crystal & space group & system & method & result \\
\hline
InCo6Sb & P4/mmm & - & HSE06 & near-Fermi-level density of states (DOS, window half-width ≈ 0.2 eV) 0.208 states/eV per atom; spin polarization near the Fermi level 26.34 %; maximum spin magnetic moment on a single atom 1.752 Bohr magnetons \\
AlSrO3 & Pm-3m & using the SrFeO3 cell parameters & HSE06 & near-Fermi-level density of states (DOS, window half-width ≈ 0.2 eV) 0.451 states/eV per atom \\